Calculated properties

With HSE06 hybrid DFT, we obtain for F in an interstitial position in bixbyite scandium oxide (remark: the guest may have taken a host atom's site; this charge state isn't settled) a nearest-neighbor F-Sc distance (charge state +3) of 2.12 Å.